{"formula": "Ru(CO)2* → Ru(CO)* + CO* on Ru(10-11)", "xc": "RPBE//rev-vdW-DF2", "intrinsic activation energy of the surface step, from the adsorbed reactant [eV]": 0.25}
{"formula": "near-interface trivalent silicon (two Si back bonds, one O back bond), ZrO2/SiO2 bilayer on Si(001)", "case": "at a depth of 0.6 Å in Si, measured from interface 1 between its upper (001) face and SiO2", "xc": "r2SCAN meta-GGA", "remark": "one site in one model; the same calculation in HSE06 failed its lab check", "effective U for charge state 0 [eV]": 0.94}